Simulation summary

Q: What does HSE06 give for N-decorated O vacancy near the interface of amorphous HfO2 on amorphous InGaZn4O7 (0.9 Å from interface 2 on the amorphous InGaZn4O7 side) (remark: one site in one model; this method missed its lab check)?
A: The 14N isotropic hyperfine interaction at the main spin-bearing atom, charge state 0 is 22.6 MHz.

Q: What does HSE06 give for an O vacancy whose neighbors include 2 N in place of 2 O, near the interface of a-HfO2 on a-In2O3 (5.4 Å from interface 1 on the amorphous HfO2 side) (remark: one site in one model; this method missed its lab check)?
A: The 14N isotropic hyperfine interaction at the main spin-bearing atom, charge state +3 is 21.7 MHz.

Q: What does HSE06 give for N-decorated O vacancy near the interface of amorphous Al2O3 on amorphous In3GaZn2O8 (2.6 Å from interface 1 on the amorphous In3GaZn2O8 side) (remark: one site in one model; this method missed its lab check)?
A: The 14N isotropic hyperfine interaction at the main spin-bearing atom, charge state 0 is 20.7 MHz.

Task: estimate the HSE06 result for an O vacancy whose neighbors include 2 N in place of 2 O, near the interface of a-HfO2 on a-In3GaZn2O8 (0.5 Å from interface 1 on the amorphous In3GaZn2O8 side) (remark: one site in one model; the defect moves or rebonds away from this site; this method missed its lab check).
Answer: 14N isotropic hyperfine interaction at the main spin-bearing atom, charge state +3 26.7 MHz

Q: What does HSE06 give for N-decorated O vacancy near the interface of amorphous HfO2 on amorphous InGa3Zn2O8 (5.8 Å from interface 1 on the amorphous HfO2 side) (remark: one site in one model; this method missed its lab check)?
A: The 14N isotropic hyperfine interaction at the main spin-bearing atom, charge state 0 is 21.2 MHz.

Q: What does HSE06 give for an O vacancy whose neighbors include 2 N in place of 2 O, near the interface of a-Al2O3 on a-InGaZnO4 (2.0 Å from interface 1 on the amorphous Al2O3 side) (remark: one site in one model; this method missed its lab check)?
A: The 14N isotropic hyperfine interaction at the main spin-bearing atom, charge state +1 is 30.2 MHz.

Q: What does HSE06 give for a C vacancy with 4 N in place of 4 Si beside it near the interface of SiO2 on the polar faces of 4H-SiC (3.8 Å into the 4H-SiC from interface 1, the Si face, (0001), of 4H-SiC against SiO2) (remark: one site in one model; this method missed its lab check)?
A: The 14N isotropic hyperfine interaction at the main spin-bearing atom, charge state +3 is 41.8 MHz.

Q: What does HSE06 give for an O vacancy with added N near the interface of amorphous Al2O3 on amorphous InGa3Zn2O8 (0.4 Å into the amorphous Al2O3 from interface 2) (remark: one site in one model; this method missed its lab check)?
A: The 14N isotropic hyperfine interaction at the main spin-bearing atom, charge state +3 is 21.1 MHz.

Q: What does HSE06 give for N-decorated O vacancy near the interface of amorphous SiO2 on amorphous InGaZnO4 (1.3 Å from interface 1 on the amorphous InGaZnO4 side) (remark: one site in one model; this method missed its lab check)?
A: The 14N isotropic hyperfine interaction at the main spin-bearing atom, charge state +2 is 42.4 MHz.

Task: estimate the HSE06 result for a Ga vacancy near the interface of Al2O3 on GaN(0001) (depth 6.1 Å in GaN, interface 1 = Ga-polar (0001) GaN meeting Al2O3, 4 N nearest neighbours) (remark: one site in one model; this method missed its lab check).
Answer: 14N isotropic hyperfine interaction at the main spin-bearing atom, charge state -2 38.3 MHz

Task: estimate the HSE06 result for a near-interface N dangling bond back-bonded to two Si for Si2N2O on Si(001) (4.6 Å from interface 1 on the amorphous Si2N2O side) (remark: one site in one model; this method missed its lab check).
Answer: 14N isotropic hyperfine interaction at the main spin-bearing atom, charge state 0 28.3 MHz